Computed values

Heusler LiNi<sub>2</sub>Ge, gold substituting for nickel (Au<sub>Ni</sub>), 1-in-16 replacement by AM05 (remark: doubtful: it includes the strain energy of another functional's geometry) -> substitution energy E<sub>sub</sub> 0.66 eV
Sn<sub>2</sub>PtS<sub>6</sub> [C2/m, monoclinic], two-dimensional crystal, 2L by optB88-vdW -> IP 6.59 eV